[HSE06] Al2SbAs in P-4m2, interstitial Ni, an ordered alloy (remark: a lower state may be missing; this method missed its lab check): highest stable defect charge state = 1 e, lowest stable charge state = 0.00 e